Computed values

Within r²SCAN, an O atom (bonded to 2 In and 1 Zn; to 3 In without the defect; 3.32 Å from the defect) at an O vacancy (charge 0; the missing O was bonded to 4 In; nearest metals In at 1.7 Å, In at 2.1 Å, In at 2.1 Å, In at 2.3 Å and Ga at 3.3 Å) in amorphous multicomponent oxide with In, Ga and Zn cations in a mole ratio of 3:2:1 (remark: not checked against measurements; a learned potential made the glass; with the core hole its sign may differ) is found to have an O 1s BE shift (initial state only) vs. mean O BE of the defect-free film of -0.10 eV and a defect-induced initial-state shift in the O 1s binding energy of the same atom of 0.30 eV.
Within transition-state theory on rev-vdW-DF2//r2SCAN+rVV10, the reaction O-H* + Sb(NMe2)3 → O-Sb(NMe2)2* + HNMe2 (first ligand exchange) on hydroxylated m-HfO2(-111), OH_t = 2.3 nm⁻² and OH_br = 2.3 nm⁻² (t = terminal, br = bridging) (surface cell area 1.31 nm²) (remark: r2SCAN+rVV10 missed its lab check on barriers; the barrier may be largely the molecule's release from another site) is found to have a log10 k (s⁻¹) for barrier crossing from the adsorbed state, 100 °C of 9.8, a log10 k (s⁻¹) for barrier crossing from the adsorbed state, 200 °C of 10.4, a log10 k (s⁻¹) for barrier crossing from the adsorbed state, 300 °C of 10.8 and a log10 k (s⁻¹) for barrier crossing from the adsorbed state, 400 °C of 11.1.
the reaction CoCp(CO)2* → Co(CO)2* + (Cp)* on Co/Si-terminated CoSi(100) precovered with 6.4 Cl per nm² (1.56 nm² surface supercell) was studied in harmonic transition-state theory on optB88-vdW//rev-vdW-DF2 (remark: the same calculation in rev-vdW-DF2 missed its lab check on clean surfaces' barriers; the surface itself rearranges; the layer rearranges into a higher form than its reference, and a lower one may exist; DFT didn't follow the whole path; may be too fast, as any rise to the separated fragments isn't counted), where its decadic logarithm of the forward rate coefficient in s⁻¹ at 200 °C equals -2.7, its decadic logarithm of the forward rate coefficient in s⁻¹ at 300 °C equals 0.1 and its decadic logarithm of the forward rate coefficient in s⁻¹ at 400 °C equals 2.0.
The etch reaction SrF2(s) + NH3(g) → SrF2(NH3)(g) of periodic bulk crystal of SrF2 in Fm-3m was studied in HSE06-D3(BJ)//r2SCAN+rVV10 (remark: only r2SCAN+rVV10 has a lab check's verdict), where its overall reaction energy per removed atom equals 3.74 eV.
anatase TiO2 (I41/amd) with Sn on 3.12% of the Ti sites (9.1×10²⁰ cm⁻³) (periodic array of neutral dopants, at the undoped r2SCAN lattice, no spin-orbit coupling) was studied in TASK on r2SCAN geometries (remark: not checked against measurements), where its electron–dopant scattering potential (rms matrix element × cell volume) for states 0.66 Å⁻¹ apart and 0.12 eV from the band edge equals 61 eV Å³.
Within r²SCAN, antisite C on the Si sublattice complexed with B incorporated on the Si sublattice in 3C-SiC in F-43m, cubic (3C polytype, charge 0, Cs symmetry, local vibrational mode: the highest of 6, mostly of atoms other than the defect's C and B, in a phonon gap) (remark: its lab check passed, but had no case like this) is found to have a harmonic frequency ω of 715 1/cm.
Within r²SCAN, interstitial Cu at the core of the pure-edge Lomer dislocation with P core atoms in GaP in F-43m, cubic (Burgers vector 1/2⟨110⟩, line along ⟨110⟩, glide plane (001), core structure: 5/7 ring, one defect per 15.4 Å of line) (remark: the crystal between the cell's cores is strongly sheared) is found to have a nearest-neighbour distance of Cu in the bulk, charge state +1 of 2.39 Å and a q_Löwdin(Cu), bulk, defect charge +1 of 0.88 e.
a single interstitial Ni atom in a-MgAl2O4 (charge state -1, E_F at midgap, averaged over the lowest-energy site of each cell) was studied in r²SCAN (remark: not checked against measurements; a learned potential made the glass), where its solution energy relative to bulk Ni equals 4.29 eV and its formation energy with μ_Ni set to the energy of an isolated Ni atom equals -0.30 eV.
Within HSE06, the F-for-O substitution in amorphous In-Ga oxide with 1 In to every 2 Ga (in place of an O atom that had two Ga neighbors at 1.84 and 1.88 Å and one In neighbor at 2.17 Å) (remark: a learned potential made the glass; not checked against measurements; one site in one model) is found to have a Fermi level, counted upwards from the conduction band minimum, at which the ion takes two electrons and parts into a neutral O vacancy and a distant ion (charge +1) of 0.44 eV.
Within PBEsol (partly with r2SCAN force constants) + T-matrix and Boltzmann transport, Ce incorporated on the Al sublattice in AlN (neutral charge state, 1 unpaired electron, defect concentration 1 × 10²⁰ cm⁻³) (remark: the same calculation in r2SCAN missed its lab check; leaves out scattering by the defect's spin or reorientation; sensitive to a small gap between the defect's levels) is found to have an avg. phonon-defect scattering rate (ΔM only, f = 2 THz) of 3.8 ns⁻¹, an avg. phonon-defect scattering rate (ΔM only, f = 3 THz) of 46 ns⁻¹, an avg. phonon-defect scattering rate (ΔM only, f = 4 THz) of 390 ns⁻¹, an avg. phonon-defect scattering rate (ΔM only, f = 6 THz) of 90 ns⁻¹, an avg. phonon-defect scattering rate (ΔM only, f = 8 THz) of 65 ns⁻¹ and an avg. phonon-defect scattering rate (ΔM only, f = 12 THz) of 68 ns⁻¹.
Si incorporated on the In sublattice complexed with N incorporated on the P sublattice in InP (charge +1, atom: Si with 1 N at 1.79 Å and 3 P at 2.34 Å, part of the defect) was studied in r2SCAN ΔSCF (remark: such values missed their lab check; one k-point can split like atoms by about 0.3 eV; the frozen core may make Si's shifts 10 to 20% too large), where its ΔE_B(Si 2p) relative to Si_In (q = +1) equals 0.19 eV, its initial-state contribution to the Si 2p core-level shift relative to substitutional Si on the In site in charge state +1 equals 0.09 eV and its final-state relaxation contribution to the Si 2p BE shift (reference: Si on the In sublattice at charge +1) equals 0.10 eV.
N incorporated on the O sublattice in C-type Sc2O3 (overall spin moment 0 μB when the defect charge is +1, 1 μB when it is 0) was studied in HSE06 (remark: a lower electronic state was found; such values missed their lab check), where its reorganisation energy λ for q = +1, starting at the q = 0 equilibrium geometry equals 2.28 eV and its reorganisation energy λ for q = 0, starting at the q = +1 equilibrium geometry equals 3.79 eV.
Within ωB97M-V//ωB97X-D3(BJ), gaseous Ti(NCO)(NMe2)3 (name: tris(dimethylamido)(isocyanato)titanium) is found to have a cation energy change on optimisation from the neutral molecule's geometry of -0.82 eV.
oxygen vacancy near the interface of silicon (001) with Si4O5N2 (site in the amorphous Si4O5N2 film, 4.7 Å off interface 1, CN = 2 (Si)) was studied in TASK (remark: one site in one model; shallow levels aren't counted; the defect moves or rebonds away from this site; its rebonding leaves an atom further out short of a bond), where its preferred charge state for a Fermi level at the Si valence-band edge equals 1 e and its most stable charge state for a Fermi level at the Si conduction-band edge equals 0.00 e.
Within ωB97M-V/C-PCM//B3LYP-D4, In–As bond cleavage in In(OH)2(H2O)-AsH2 (a cluster model of InAs) by HF in aqueous solution (explicit solvation by 2 extra H2O, etchant conc. 1 M, alternate mechanism to the lowest found, via initial addition of the new ligand to the metal) (remark: this method missed its lab check; rough, as a constrained structure stands in for a saddle; the metal has fewer neighbors than in many solids, so may react far more easily than its film; the metal may hold too few waters; ωB97M-V's barriers on metals are below measured ones) is found to have a ΔG‡ at 25 °C (maximum rise in G from the reactants or any prior minimum) of 117.9 kJ/mol.
Within r²SCAN, an O atom (bonded to 2 In and 1 Ga; 2.98 Å from the defect) at interstitial H (charge -1; as H on metal; nearest metals In at 1.9 Å, In at 2.3 Å, Ga at 3.0 Å, Ga at 3.1 Å and In at 3.2 Å) in non-crystalline In-Ga oxide of metal composition In:Ga = 2:1 (remark: such values missed their lab check; a learned potential made the glass; usually not the lowest form at this charge; the sign means little, as η is near 1) is found to have a ¹⁷O quadrupolar coupling constant C_Q of 5.15 MHz and a η (EFG) of 0.94.
Within ωB97X-D3(BJ), gaseous WO(NH2)4 is found to have a permanent electric dipole moment (μ) of 2.39 D.
Within harmonic transition-state theory on rev-vdW-DF2, the reaction Rh(hfac)(CO)2* → Rh(CO)2* + hfac* on Rh(211) precovered with 5.6 CH3 per nm² (1.78 nm² cell, hfac: hexafluoroacetylacetonate) (remark: this method missed its lab check on clean surfaces' barriers; a lower path may have been missed; only an estimate, as no saddle converged; may be too fast, as any rise to the separated fragments isn't counted; DFT didn't follow the whole path) is found to have a decadic logarithm of the forward rate coefficient in s⁻¹ at 200 °C of 4.5, a decadic logarithm of the forward rate coefficient in s⁻¹ at 300 °C of 5.7, a decadic logarithm of the forward rate coefficient in s⁻¹ at 400 °C of 6.7 and a log10 of the probability of reaction per impinging gas molecule at 300 °C, provided the layer does not block it of 0.0.
Within r²SCAN, an In atom (bonded to 5 O; 3.55 Å from the defect) at interstitial H (charge -1; as H on metal; nearest metals In at 1.8 Å, In at 1.8 Å, In at 3.2 Å, In at 3.5 Å and In at 3.6 Å) in non-crystalline In-Zn oxide of metal composition In:Zn = 2:1 (remark: not checked against measurements; a learned potential made the glass; usually not the lowest form at this charge; includes a lasting rearrangement of the glass; without the cell's charged background, about 0.2 eV higher per unit of positive charge; with the core hole its sign may differ) is found to have an In 1s BE shift (initial state only) vs. mean In BE of the defect-free film of -0.07 eV and a defect-induced initial-state shift in the In 1s binding energy of the same atom of 0.04 eV.
Within r2SCAN molecular dynamics, one impact of a neutral 25 eV Br atom on rearranged amorphous Si3N4 with F and NH (normal incidence aimed 1.77 Å from H and 1.30 Å from N, the first 0.7 Å above the top and the second at the top, slab at 0 K) (remark: one trajectory, not a mean; a learned potential made the glass) is found to have a largest recoil energy imparted to any one nitrogen atom of the target of 3.00 eV, a largest recoil energy imparted to any one fluorine atom of the target of 0.85 eV and a largest recoil energy imparted to any one hydrogen atom of the target of 0.54 eV.
Within RPBE on rescaled r2SCAN geometries, the V_Ti–I complex in TiSi in Pnma, orthorhombic (I adjacent to 6 Si and 4 Ti, with off-site displacement of host Si) (remark: not checked against measurements; the lowest interstitial has a host atom off its site, which may take a high barrier to reach; in the undisturbed crystal it would dissolve less, bind to vacancies much more strongly and perhaps move faster; the small cell strains the interstitial, raising its energy) is found to have a binding energy E_b between the vacancy and the I interstitial (zero-point vibrations omitted, positive if binding is favourable) of 5.06 eV and a vacancy trap binding energy for the iodine interstitial (attraction positive, r2SCAN ZPVE included) of 5.06 eV.
Within ωB97X-D3(BJ), an intermediate of the gas-phase ligand exchange Zr(N(CH3)2)4 + AlCl3 → Zr(N(CH3)2)3Cl + Al(N(CH3)2)Cl2 (multiplicity 1, old and new bonds coexisting, off-pathway) is found to have a Zr–N distance (bond broken in the reaction) of 2.27 Å, a MBO of the Zr–N bond that breaks in the reaction of 0.48, an Al–Cl distance (bond broken in the reaction) of 2.18 Å, a MBO of the Al–Cl bond that breaks in the reaction of 0.86, a separation of the zirconium and chlorine atoms between which the reaction forms a bond of 2.80 Å and a Zr-Cl Mayer bond order (bond formed by the reaction) of 0.39.
a Si₂Ge≡Ge• centre near the SiO2/relaxed Si0.5Ge0.5(001) interface (0.9 Å into the Si0.5Ge0.5 from interface 1, total charge 0, reaction: Ge-H + H2O → Ge-OH + H2) was studied in RPBE (remark: one path at one site in one model; not checked against measurements), where its reactant-state energy measured from the neutral passivated site and a gas-phase H2O molecule at infinite separation equals 0.20 eV, its energy of the transition state with respect to a lone neutral passivated site and a free H2O molecule equals 2.34 eV and its energy of the final state with respect to the neutral passivated site alone and a free H2O molecule equals 1.50 eV.
An O atom (bonded to 2 Ga and 1 Zn; 3.51 Å from the defect) at an O vacancy (charge 0; the missing O was bonded to 3 Ga and 1 Zn; nearest metals Ga at 1.6 Å, Ga at 1.7 Å, Ga at 2.1 Å, Zn at 2.4 Å and Ga at 3.1 Å) in non-crystalline Ga-Zn oxide of metal composition Ga:Zn = 1:2 was studied in r²SCAN (remark: not checked against measurements; a learned potential made the glass; with the core hole its sign may differ), where its O 1s BE shift (initial state only) vs. mean O BE of the defect-free film equals 0.62 eV and its defect-induced initial-state shift in the O 1s binding energy of the same atom equals 0.17 eV.
the reaction Ru(C6H6)(chd)* → Ru(C6H6)* + chd* on Ru(10-15) precovered with 5.9 NH per nm² (1.69 nm² cell, chd: 1,3-cyclohexadiene) was studied in r2SCAN+rVV10//rev-vdW-DF2 (remark: the same calculation in rev-vdW-DF2 missed its lab check on clean surfaces' barriers; the barrier may be far too high, as the path may not begin at the reactant's lowest pose; the layer rearranges into a higher form than its reference, and a lower one may exist; the search may have missed a lower arrangement of the layer; DFT didn't follow the whole path), where its apparent activation energy relative to the gas-phase reactant equals -1.52 eV.
One H2O molecule in amorphous GeSe2 (at one cell's lowest site, centred 2.52 Å from the nearest atom of the undisturbed glass, closest contact O to Ge 1.98 Å) was studied in rev-vdW-DF2 on r2SCAN+rVV10 geometries (remark: not checked against measurements; a learned potential made the glass; bonds of the glass change), where its ΔE_sol (free gas → dissolved state, negative if exothermic) equals -0.40 eV.
Within HSE06 on r2SCAN geometries, an In atom (bonded to 6 O; 3.51 Å from the defect) at an O vacancy (charge +2; the missing O was bonded to 2 In and 1 Ga; nearest metals Ga at 2.1 Å, In at 2.2 Å, In at 2.3 Å, In at 3.1 Å and Zn at 3.4 Å) in amorphous multicomponent oxide with In, Ga and Zn cations in a mole ratio of 3:1:1 (remark: such values missed their lab check, which had only other elements; a learned potential made the glass) is found to have a nuclear quadrupole interaction constant C_Q(¹¹⁵In) of -309 MHz.
the first transition state in the aqueous cleavage of the B-O bond of B(OH)2-OSi(OH)3 (a cluster model of borosilicate glass) by F⁻ (no further explicit waters, etchant at 1 mol/L, associative path; at this point: B-F forms) was studied in ωB97M-V/SMD//B3LYP-D4, where its Wiberg bond index of the B–O bond to the leaving group equals 0.89, its intrinsic atomic orbital (IAO) charge on the B center equals 0.94 e, its intrinsic atomic orbital (IAO) charge of the departing oxygen equals -0.90 e and its Wiberg index of the developing B···F bond equals 0.22.
Within r2SCAN on HSE06 geometries, Ca incorporated on the Ga sublattice in beta-Ga2O3 (charge 0, spin 1/2, on the Ga site with 6 O at a mean 2.00 Å, about C1 symmetry, nucleus: Ga with 4 O at 1.81 to 1.91 Å, 1.91 Å from the atom with the most spin) (remark: the isotropic part lacks core polarization; in a test radical the isotropic part was over 25% off the all-electron value) is found to have an isotropic hyperfine parameter a(⁶⁹Ga) of -74.2 MHz and a b(⁶⁹Ga) (axial hf term, A∥ = a + 2b) of 1.52 MHz.
the reaction Ti(CH3CH(CH3)O)4* + H* → Ti(CH3CH(CH3)O)3* + CH3CH(CH3)OH* on Si-terminated C54-TiSi2(111) was studied in harmonic transition-state theory on r2SCAN+rVV10//rev-vdW-DF2 (remark: the same calculation in rev-vdW-DF2 missed its lab check on barriers; the saddle is only one stage's, and another may be higher; DFT didn't follow the whole path), where its 200 °C forward rate constant per site at unit coverages, log10(k/s⁻¹) equals -6.7, its 300 °C forward rate constant per site at unit coverages, log10(k/s⁻¹) equals -3.2 and its 400 °C forward rate constant per site at unit coverages, log10(k/s⁻¹) equals -0.7.
Within ωB97M-V with measured sublimation enthalpies and rev-vdW-DF2's formation energy of the solid, the reaction Sc(acac)3(g) + SiH2Cl2(g) → ScSi(s) + 9/4 CH3C(O)CHCCH2(g) + 15/4 CO(g) + 15/4 H2(g) + 2 HCl(g) (acac: acetylacetonate) (remark: this method missed its lab check) is found to have a reaction enthalpy at 298 K of 14.41 eV.
Within r2SCAN with semicore states, an O atom (bonded to 2 In and 1 Ga at 1.80 to 2.18 Å) in non-crystalline In-Ga oxide of metal composition In:Ga = 1:1 (non-defective cell, melt-quench realization 5) (remark: such values missed their lab check; a learned potential made the glass) is found to have a ¹⁷O quadrupolar coupling constant C_Q of 4.51 MHz.